Computed values

Within SevenNet-0 (machine-learned potential), C4 Hf2 Nb1 W1 (space group No. 12) is found to have a G_Hill of 111.2 GPa, a modulus of elasticity (Hill average) of 295.6 GPa, a polycrystalline Poisson's ratio ν (Hill average) of 0.329, a polycrystalline P-wave velocity of 6.003 km s⁻¹, a polycrystalline transverse sound velocity of 3.029 km s⁻¹ and a Debye temperature (elastic) of 445.6 K.